r2SCAN-D4//ωB97X-D3(BJ) run on AlH(CH3)2 + N2H4 → Al(NH2NH)(CH3)2 + H2 (gas-phase protonolysis) finished: reaction enthalpy at 298 K = -98.7 kJ/mol
ωB97M(2)//PBE0-D3(BJ) run on the gas-phase reaction Ta(nBu)Cl4 → TaHCl4 + C4H8, C4H8: 1-butene (remark: not checked against measurements) finished: reaction enthalpy at 298 K = 120.5 kJ/mol
ωB97M-V//PBE0-D3(BJ) run on gas-phase reaction ZnH(OtBu) → Zn + tBuOH (remark: not checked against measurements) finished: reaction enthalpy at 298 K = 25.0 kJ/mol, Gibbs energy of reaction at 298 K and 1 bar = -8 kJ/mol, Gibbs energy of reaction at 500 K and 1 bar = -32 kJ/mol, Gibbs energy of reaction at 700 K and 1 bar = -55 kJ/mol
CCSD(T)//PBE0-D3(BJ) run on gas-phase reaction Hf(NHtBu)(NMe2)3 → Hf(NH2)(NMe2)3 + Me2C=CH2 (remark: not checked against measurements) finished: reaction enthalpy at 298 K = 71.1 kJ/mol